Simulation summary

We ran r2SCAN with HSE06 band edges on Ni on Si's site in Si2CN4 (Aea2) (remark: less sure for a partly filled d or f shell; the host's gap may be too narrow; this method missed its lab check) and found that its transition level above valence band (+1/0) is 0.57 eV, its transition level below conduction band (+1/0) is 5.20 eV, its transition level above valence band (0/-1) is 1.29 eV, its transition level below conduction band (0/-1) is 4.48 eV, its transition level above valence band (-1/-2) is 2.98 eV and its transition level below conduction band (-1/-2) is 2.79 eV. We ran DD-RSH-CAM on Pb replacing Be in bromellite (beryllium monoxide) (remark: spin-orbit coupling matters here, and is left out; the host's gap may be too wide) and found that its transition level above valence band (+2/+1) is 4.40 eV, its transition level below conduction band (+2/+1) is 7.27 eV, its transition level above valence band (+1/0) is 5.14 eV, its transition level below conduction band (+1/0) is 6.52 eV, its transition level above valence band (0/-1) is 9.32 eV and its transition level below conduction band (0/-1) is 2.34 eV. We ran DD-r2SCAN on a Mg–H defect pair (Mg_Al–H_i) in rhombohedral lanthanum aluminium oxide (lowest-energy configuration for each charge state) (remark: not checked against measurements) and found that its transition level above valence band (+1/0) is 0.59 eV. We ran DD-r2SCAN on a F–Ta defect pair (F_O–Ta_Hf) in ordered Hf0.5Zr0.5O2 (Pc) (ordered alloy, lowest-energy configuration for each charge state) (remark: the pair may not be bound; its two charges lie on unlike sites or axes; not checked against measurements) and found that its transition level above valence band (+1/-2) is 5.36 eV, its pressure coefficient of the transition level's height above the valence band (+1/-2) is 10 meV/GPa and its pressure coefficient of the transition level's depth below the conduction band (+1/-2) is 4 meV/GPa. When interstitial Li in rhombohedral dibismuth triselenide (R-3m) is calculated with r2SCAN+rVV10 with HSE06 band edges + a hydrogenic model with r2SCAN's band mass (remark: a lower state may be missing; spin-orbit coupling matters here, and is left out; this method missed its lab check), the transition level above valence band (+1/0) is 0.81 eV and the transition level below conduction band (+1/0) is 0.00 eV. We ran DD-r2SCAN on a Sc–vacancy defect pair (Sc_Si–V_C) in 4H-carborundum (lowest-energy configuration for each charge state) (remark: the spin is unsure; not checked against measurements) and found that its transition level above valence band (0/-1) is 2.21 eV, its pressure coefficient of the transition level's height above the valence band (0/-1) is 0 meV/GPa and its pressure coefficient of the transition level's depth below the conduction band (0/-1) is 3 meV/GPa. When Ge on Zr's site next to Ge on Zr's site in monoclinic ZrO2 (P21/c) (in its lowest form at each charge) is calculated with hybrid DFT (HSE06) (remark: not checked against measurements), the transition level above valence band (0/-2) is 3.79 eV, the pressure coefficient of the transition level's height above the valence band (0/-2) is 27 meV/GPa and the pressure coefficient of the transition level's depth below the conduction band (0/-2) is -31 meV/GPa. When O on As's site next to a vacancy of As in zinc-blende GaAs (F-43m) (net spin 0 μB at charge 0 and 1 μB at charge -1) is calculated with DD-r2SCAN (remark: one charge is never the lowest (negative U); the same atoms are lower as another defect), the transition level above valence band (0/-1) is 1.15 eV and the transition level below conduction band (0/-1) is 0.20 eV. When a B–vacancy defect pair (B_Ge–V_Ge) in zinc blende Si0.5Ge0.5 (F-43m) (ordered alloy, total magnetic moment 1 μB for q = 0 and 0 μB for q = -1) is calculated with DD-r2SCAN (remark: the same atoms are lower as another defect; the spin is unsure), the transition level above valence band (0/-1) is 0.43 eV and the transition level below conduction band (0/-1) is 0.67 eV. When Cd at a substitutional site in elemental silicon (total magnetic moment 2 μB for q = 0 and 1 μB for q = -1) is calculated with DD-r2SCAN (remark: the spin is unsure), the transition level above valence band (0/-1) is 0.47 eV and the transition level below conduction band (0/-1) is 0.67 eV. In experiments on Si (Fd-3m), the defect level above the valence band is 0.55 eV (for Cd, acceptor) and the defect level below the conduction band is 0.45 eV (for Cd, acceptor). We ran r2SCAN with HSE06 band edges on Mn replacing Mg in ordered Mg0.5Zn0.5O (Pmc2_1) (alloy with ordered site occupancies) (remark: less sure for a partly filled d or f shell; a charge may not be stable; an unsure finite-size correction; the host's gap may be too narrow; this method missed its lab check) and found that its transition level above valence band (+3/+2) is 0.26 eV and its transition level below conduction band (+3/+2) is 3.61 eV. When Fe replacing Ti in rutile titanium(IV) oxide (P4_2/mnm) is calculated with DD-RSH-CAM (remark: less sure for a partly filled d or f shell; this method missed its lab check), the transition level above valence band (+3/+2) is 0.77 eV, the transition level below conduction band (+3/+2) is 3.34 eV, the transition level above valence band (+2/-1) is 0.85 eV, the transition level below conduction band (+2/-1) is 3.27 eV, the transition level above valence band (-1/-2) is 3.44 eV and the transition level below conduction band (-1/-2) is 0.67 eV. When vanadium replacing Hf in hafnium(IV) oxide (P4_2/nmc) is calculated with hybrid DFT (HSE06) (remark: less sure for a partly filled d or f shell; the host's gap may be too narrow; this method missed its lab check), the transition level above valence band (-1/-2) is 4.81 eV and the transition level below conduction band (-1/-2) is 1.53 eV. We ran r2SCAN+rVV10 + SOC on an adatom of Sn on free-standing monolayer InSe (remark: such values missed their lab check) and found that its transition level above valence band (0/-1) is 2.19 eV, its transition level below conduction band (0/-1) is -0.14 eV and its transition level relative to the vacuum level (0/-1) is -4.05 eV. We ran r2SCAN+rVV10 with HSE06 band edges on Au replacing Al in aluminium antimonide (remark: spin-orbit coupling matters here, and is left out; less sure for a partly filled d or f shell) and found that its transition level above valence band (0/-1) is 0.60 eV, its transition level below conduction band (0/-1) is 1.16 eV, its transition level above valence band (-1/-2) is 1.00 eV and its transition level below conduction band (-1/-2) is 0.76 eV. We ran DD-RSH-CAM on Cr replacing Al in ordered Ga0.875Al0.125As (F-43m) (alloy with ordered site occupancies) (remark: spin-orbit coupling matters here, and is left out; may be too deep; less sure for a partly filled d or f shell; this method missed its lab check) and found that its transition level above valence band (0/-1) is 0.44 eV and its transition level below conduction band (0/-1) is 1.27 eV. When a Mg–Mg defect pair (Mg_Ga–Mg_Ga) in gallium mononitride (lowest-energy configuration for each charge state) is calculated with DD-r2SCAN (remark: the pair may not be bound; not checked against measurements), the transition level above valence band (-1/-2) is 1.18 eV, the pressure coefficient of the transition level's height above the valence band (-1/-2) is -1 meV/GPa and the pressure coefficient of the transition level's depth below the conduction band (-1/-2) is 38 meV/GPa. We ran HISS on Si on La's site in hexagonal La2O3 (P-3m1) (net spin 1 μB at charge 0 and 0 μB at charge -1, in a metastable form at charge -1) (remark: one charge is never the lowest (negative U); depends on the cell's size; this method missed its lab check) and found that its transition level above valence band (0/-1) is 5.53 eV and its transition level below conduction band (0/-1) is 0.36 eV. We ran dielectric-dependent range-separated hybrid r2SCAN on Co on W's site beside an adatom of H in free-standing monolayer 2H-WSe2 (remark: such values missed their lab check) and found that its transition level above valence band (+1/0) is 0.55 eV, its transition level below conduction band (+1/0) is 2.03 eV, its transition level relative to the vacuum level (+1/0) is -5.22 eV, its transition level above valence band (0/-1) is 1.59 eV, its transition level below conduction band (0/-1) is 0.99 eV and its transition level relative to the vacuum level (0/-1) is -4.18 eV. We ran r2SCAN with HSE06 band edges on As replacing O in ferroelectric strontium bismuth tantalum oxide (8b site, CN = 1 (Ta), d_avg = 1.89 Å) (remark: an unsure finite-size correction; the host's gap is unsure; this method missed its lab check) and found that its transition level above valence band (+7/+5) is 2.57 eV and its transition level below conduction band (+7/+5) is 1.20 eV. We ran hybrid DFT (HSE06) on Pt replacing Ce in ceria (ceric oxide) (Fm-3m) (remark: spin-orbit coupling matters here, and is left out; less sure for a partly filled d or f shell; r2SCAN misplaces the host's 4f levels; an unsure finite-size correction; the host's gap may be too narrow) and found that its transition level above valence band (+6/+2) is 1.18 eV and its transition level below conduction band (+6/+2) is 2.44 eV. When amorphous ZnSnO3 with one added Ir atom (ground-state site in each structural model, averaged over models) is calculated with PBEsol on r2SCAN geometries (remark: not checked against measurements; a learned potential made the glass; an electronic state is unsure; a charge between them is left out, as it didn't stay on the guest; inside a band), the transition level above valence band (+3/-1) is 1.08 eV. When a Be–O defect pair (Be_C–O_C) in diamond (carbon) (total magnetic moment 1 μB for q = +1 and 0 μB for q = 0) is calculated with hybrid DFT (HSE06), the transition level above valence band (+1/0) is 0.38 eV and the transition level below conduction band (+1/0) is 4.91 eV. When chromium adatom on free-standing single-layer phosphorene is calculated with r2SCAN+rVV10 + SOC (remark: depends on the cell's size; the same atoms are lower as another defect; such values missed their lab check), the transition level above valence band (0/-1) is 1.24 eV, the transition level below conduction band (0/-1) is -0.21 eV and the transition level relative to the vacuum level (0/-1) is -3.95 eV.